First-principles data

The arsenic–hydrogen complex (As_Si–H_i) in 4H-SiC [P63mc] (on the quasi-cubic site of Si, net spin 1 μB at charge +1 and 0 μB at charge 0, in a metastable form at charge 0) was studied in HISS (remark: one charge is never the lowest (negative U); such values missed their lab check), where its PL band width W(0 K) for electron capture by the +1 state equals 0.45 eV and its emission linewidth at 0 K for hole capture by the 0 charge state equals 0.45 eV.

Within DD-r2SCAN, the carbon–lanthanum complex (C_O–La_Hf) in baddeleyite-type HfO2 (on the O site with 3 Hf neighbours at a mean 2.08 Å, net spin 2 μB at charge +1 and 1 μB at charge 0, in a metastable form at charge 0) (remark: it has rearranged away from the named sites; one charge is never the lowest (negative U); the host also self-traps holes; such values missed their lab check) is found to have an emission linewidth at 0 K for hole capture by the 0 charge state of 0.54 eV.

Within HSE06, Si on C's site next to a vacancy of C in C [Fd-3m] (net spin 1 μB at charge -1 and 0 μB at charge -2) (remark: such values missed their lab check) is found to have a PL band width W(0 K) for electron capture by the -1 state of 0.22 eV and an emission linewidth at 0 K for hole capture by the -2 charge state of 0.21 eV.